DFT results

SrBi7Ti6O24 [P1] by DFT-r2SCAN => density-of-states mass of conduction electrons 1.6 mₑ, effective conduction band density of states (300 K) 5.3e+19 per cm³, separation between the lowest conduction band and the next one of the same spin 2.44 eV, absolute energy difference between the majority- and minority-spin conduction band edges 2.45 eV, hole effective mass 3.1 mₑ, DOS effective mass m*_DOS (holes) 1.8 mₑ
CaCrO8P2 [C2/m] by r2SCAN+U => density-of-states mass of conduction electrons 1.6 mₑ, effective conduction band density of states (300 K) 4.9e+19 per cm³, separation between the lowest conduction band and the next one of the same spin 2.89 eV, absolute energy difference between the majority- and minority-spin conduction band edges 2.35 eV, hole effective mass 4.8 mₑ, DOS effective mass m*_DOS (holes) 7.1 mₑ
TlMnBrCl2 [P4/mmm] by r2SCAN+U+rVV10 => density-of-states mass of conduction electrons 0.62 mₑ, effective conduction band density of states (300 K) 1.2e+19 per cm³, separation between the lowest conduction band and the next one of the same spin 0.42 eV, hole effective mass 2.2 mₑ, DOS effective mass m*_DOS (holes) 7.8 mₑ, 300 K effective density of valence-band states N_V 5.4e+20 per cm³
IrSb2 [P21/c] by DFT-r2SCAN => density-of-states mass of conduction electrons 2.2 mₑ, effective conduction band density of states (300 K) 8.2e+19 per cm³, energy separation between the two lowest conduction bands 0.00 eV, hole effective mass 0.31 mₑ, DOS effective mass m*_DOS (holes) 0.96 mₑ, 300 K effective density of valence-band states N_V 2.4e+19 per cm³
AgAs2O6 [C2/c] by DFT-r2SCAN => density-of-states mass of conduction electrons 5.0 mₑ, effective conduction band density of states (300 K) 2.8e+20 per cm³, separation between the lowest conduction band and the next one of the same spin 0.03 eV, hole effective mass 3.1 mₑ, DOS effective mass m*_DOS (holes) 5.0 mₑ, 300 K effective density of valence-band states N_V 2.8e+20 per cm³
C10H10O6 [C2/c] by r2SCAN+rVV10 => density-of-states mass of conduction electrons 11 mₑ, effective conduction band density of states (300 K) 9.4e+20 per cm³, energy separation between the two lowest conduction bands 0.10 eV, hole effective mass 3.3 mₑ, DOS effective mass m*_DOS (holes) 3.2 mₑ, 300 K effective density of valence-band states N_V 1.4e+20 per cm³
BaF7Sb [P-1] by DFT-r2SCAN => density-of-states mass of conduction electrons 0.90 mₑ, effective conduction band density of states (300 K) 2.1e+19 per cm³, energy separation between the two lowest conduction bands 0.73 eV, hole effective mass 3.4 mₑ, DOS effective mass m*_DOS (holes) 11 mₑ, 300 K effective density of valence-band states N_V 8.6e+20 per cm³
Au2In2S3Se [C2] by r2SCAN+rVV10 => density-of-states mass of conduction electrons 0.25 mₑ, effective conduction band density of states (300 K) 3.1e+18 per cm³, energy separation between the two lowest conduction bands 1.29 eV, hole effective mass 1.8 mₑ, DOS effective mass m*_DOS (holes) 6.3 mₑ, 300 K effective density of valence-band states N_V 4e+20 per cm³